Calculated properties

Calculations on the hexagonal LiO(10-10)/tetragonal Ba3In2O6(001) interface with r2SCAN+rVV10 with HSE06 band edges yield a valence band lineup (LiO measured from Ba3In2O6) of -0.714 eV and a conduction band lineup (LiO measured from Ba3In2O6) of 1.53 eV.
Calculations on Al0.625Ga0.375As0.8125Sb0.1875/Ge on Ge(110) with HSE06 + spin-orbit coupling (remark: this method failed a lab check: barrier for electrons) yield a conduction band lineup (Ge measured from Al0.625Ga0.375As0.8125Sb0.1875) of -0.0976 eV.
With HSE06 with r2SCAN's spin-orbit shift, we obtain for a vertical phosphorene/HgI2 heterostructure of monolayers a calculated energy gap of HgI2 of 2.56 eV and a calculated energy gap of phosphorene of 1.55 eV.
Calculations on the orthorhombic CaTiO3(010)/monoclinic As2Te3(001) interface with r2SCAN+rVV10 with HSE06 band edges yield a valence band lineup (CaTiO3 measured from As2Te3) of -2.18 eV and a conduction band lineup (CaTiO3 measured from As2Te3) of 1.09 eV.